- InHBr [C2/m, #12], (001) surface, 13.4 Å film: GGA-PBEsol theoretical Eg (direct) 2.371 eV
- AlBaSiF [P4/nmm, #129], (100) surface, 12.6 Å film: HSE theoretical Eg (direct) 0.319 eV